First-principles data

Formula	Space group	Functional	Remark	Result
Ga4AlSb5	R3m	PBE	doubtful: the gap is so narrow that the bands may be inverted	conduction-band effective mass 0.02 m0
calcium magnesium oxide CaMg₃O₈	R-3, No. 148	LDA	-	calculated maximum gap around the Fermi energy 3.150 eV; calculated energy separation between the highest filled and lowest empty states 3.150 eV